Computed values

## amorphous InGaZnO4, O atom (bonded to 1 In, 1 Ga and 2 Zn; 2.71 Å from the defect) at interstitial H (charge -1; as H on metal; nearest metals Zn at 1.7 Å, In at 1.9 Å, Zn at 2.7 Å, In at 2.9 Å and Ga at 3.3 Å)
LAK on r2SCAN geometries results
remark: such values missed their lab check; a learned potential made the glass; usually not the lowest form at this charge; includes a lasting rearrangement of the glass
¹⁷O C_Q: 2.07 MHz